{"compound": "CuPt-ordered GaAlAs2", "space_group": "R3m", "system": "(0001) in-plane biaxial strain of +1.5%", "method": "DFT-r2SCAN", "strain perpendicular to the (0001) plane [%]": -0.678}
{"compound": "KCuCl2", "space_group": "R-3m", "system": "+1% biaxial strain in the (0001) plane", "method": "DFT-r2SCAN", "strain perpendicular to the (0001) plane [%]": -0.796}
{"compound": "BaIr2Cu", "space_group": "R3m", "system": "-1.2% biaxial strain in the (0001) plane", "method": "DFT-r2SCAN", "strain perpendicular to the (0001) plane [%]": 0.431}
{"compound": "trigonal Rb2TeO3 (rubidium tellurite)", "space_group": "P321", "system": "(0001) in-plane biaxial strain of +1.5%", "method": "DFT-HSE06", "strain perpendicular to the (0001) plane [%]": -0.872}